First-principles data

CHCHC adsorbed on Rh(111) with an N precoverage of 4.0 nm⁻² (1.01 nm² surface supercell) was studied in r2SCAN+rVV10//rev-vdW-DF2 (remark: the same calculation in rev-vdW-DF2 missed its lab check on clean surfaces; the slab's lower magnetic state isn't used), where its energy of formation from CH₄(g) and H₂(g) equals 3.76 eV and its ΔΔE_ads vs. clean surface (positive = weaker binding) equals 0.43 eV.
Within HISS, interstitial O in a non-crystalline In-Ga-Zn mixed oxide (In:Ga:Zn = 2:3:1 by moles of metal) (Fermi level at the CBM, chemical potential set by ½O₂, site forming a peroxide-type O–O dimer in the 0 charge state, with Ga neighbors at 1.93 and 1.96 Å from one atom and 2.00 and 2.07 Å from the other) (remark: a learned potential made the glass; not checked against measurements, and a related check on crystals missed; one site in one model) is found to have a charged-state formation energy (q = 0) of 1.02 eV.
Within rev-vdW-DF2, IrF adsorbed on Ir(111) (remark: this method missed its lab check) is found to have a formation energy E_f with respect to solid iridium and gaseous HF and H₂ of 0.70 eV.
Within PBEsol, an isolated Al adatom on an (331)-oriented fcc Al surface (larger 135-site slab cell, bulk-terminated surface) (remark: not checked against measurements) is found to have an energy of formation, E_f, measured from the bulk of 0.16 eV.
surface-bound SiClF on silicon-terminated NiSi₂(111) was studied in optB88-vdW//rev-vdW-DF2 (remark: the same calculation in rev-vdW-DF2 missed its lab check), where its E_f (vs. HF(g), SiH₄(g), HCl(g), H₂(g)) equals -2.32 eV.
cyclo[C(CH2CH3)CH2CH2CHCH] adsorbed on Si-terminated CoSi2(111) was studied in rev-vdW-DF2 (remark: this method missed its lab check), where its energy of formation from CH₄(g) and H₂(g) equals 5.43 eV.
nitrogen substituting for oxygen in amorphous InGaZnO₄ (on a threefold O site with In neighbors at 2.05, 2.06 and 2.12 Å in the pristine host, Fermi energy at the conduction band edge, with respect to ½N₂ and ½O₂) was studied in DD-PBE0 (remark: a learned potential made the glass; not checked against measurements, and a related check on crystals missed; a single hole may be bound too weakly; one site in one model), where its charged-state formation energy (q = 0) equals 4.63 eV.
Within HSE06 (relaxed in HSE06), interstitial F in amorphous Ga-Zn oxide (Ga:Zn = 5:1) (at a site where it rests at charge -1 as a fluoride ion, with F bonded to Ga at 1.98 Å, Ga at 2.06 Å, Fermi level at the conduction band minimum, against ½F2) (remark: a learned potential made the glass; not checked against measurements; one site in one model) is found to have a charged-state formation energy (q = -1) of -3.30 eV.
MoHCp2 adsorbed on Mo(321) was studied in optB88-vdW//rev-vdW-DF2 (remark: the same calculation in rev-vdW-DF2 missed its lab check; some starts fell apart, so it may be short-lived), where its formation energy E_f with respect to solid molybdenum and gaseous CH₄ and H₂ equals 7.21 eV.
nitrogen incorporated in place of oxygen in an amorphous Ga-Zn-O network (Ga-to-Zn ratio of 2 to 1) (relative to half a molecule each of N₂ and O₂, electron chemical potential at the CBM, O site with original nearest neighbours Ga at 1.84, 1.88 Å and Zn at 1.96 Å) was studied in HISS (remark: a learned potential made the glass; not checked against measurements, and a related check on crystals missed; a single hole may be bound too weakly; one site in one model), where its charged-state formation energy (q = 0) equals 4.89 eV.
Ti(N(CH3)2)Cp adsorbed on Si-terminated TiSi(210) (axes b < c < a) was studied in rev-vdW-DF2 (remark: this method missed its lab check), where its formation energy w.r.t. Ti(s) + CH₄(g) + NH₃(g) + H₂(g) equals 4.47 eV.
Within r2SCAN, F on O's site in amorphous In-Ga-Zn oxide (In:Ga:Zn = 3:1:2) (at an O site originally bonded to Ga at 1.90 Å, In at 2.04 Å, In at 2.20 Å, Fermi level at the conduction band minimum, against ½F2 and ½O2) (remark: a learned potential made the glass; not checked against measurements; one site in one model) is found to have a charged-state formation energy (q = +1) of -1.62 eV.
interstitial molecular N₂ in amorphous indium zinc oxide (In:Zn = 5:1) (void-adjacent site where it sits as molecular N₂ in charge state 0, neither N bonded to a metal, E_F at the CBM, relative to N₂ gas) was studied in HISS (remark: a learned potential made the glass; not checked against measurements; without dispersion; one site in one model), where its charged-state formation energy (q = 0) equals 0.66 eV.
Within r2SCAN, N on O's site in amorphous In-Zn oxide (In:Zn = 2:1) (at an O site originally bonded to In at 2.11 Å, In at 2.14 Å, In at 2.16 Å, Zn at 2.39 Å, Fermi level at the conduction band minimum, against ½N2 and ½O2) (remark: a learned potential made the glass; not checked against measurements, and a related check on crystals missed; a single hole may be bound too weakly; one site in one model) is found to have a charged-state formation energy (q = 0) of 4.80 eV.
a substitutional chlorine impurity (Cl_O) in amorphous In-Ga-Zn-O of composition In:Ga:Zn = 4:1:1 (on the oxygen site formerly bound to gallium at 2.00 Å, zinc at 2.07 Å and indium at 2.27 and 2.30 Å, Fermi energy at the conduction band edge, with respect to ½Cl₂ and ½O₂) was studied in HISS (remark: a learned potential made the glass; not checked against measurements; one site in one model; includes a lasting rearrangement of the glass), where its charged-state formation energy (q = +1) equals 1.63 eV.
Within optB88-vdW//rev-vdW-DF2, the SiH₂I adsorbate on a NiSi(111) slab with Ni/Si termination and 1.9 preadsorbed C5H5 per nm² (1.54 nm² surface supercell) (remark: the same calculation in rev-vdW-DF2 missed its lab check on clean surfaces) is found to have a ΔE_f (vs. SiH₄(g), HI(g), H₂(g)) of -1.98 eV.